Calculations on the B<sub>i</sub><sup>0</sup> defect in calcite-type BFeO<sub>3</sub> in R-3c (40-atom cell) with DFT (PBEsol) (remark: doubtful) yield a calculated widest gap near the Fermi level of 0.687 eV and a calculated gap between filled and empty levels of 0.000 eV.

Calculations on YMn3Ga4O12 in Im-3 with HSE06 hybrid DFT (remark: not the ground state) yield a Poisson's ratio (Hill average) of 0.286, a longitudinal speed of sound in a polycrystal of 7.798 km/s, a transverse speed of sound in a polycrystal of 4.272 km/s and an elastic Debye temperature of 660.1 K.